## RbK3Lu3HfO7N (Pmn21)
r²SCAN results
density: 6.98 g/cm³
energy above competing phases: 29 meV/atom
cohesive energy: 5.71 eV/atom

## BeZnGe2As4 (I-4), V_Zn× center, under zinc-rich conditions
r²SCAN results
formation energy: 2.43 eV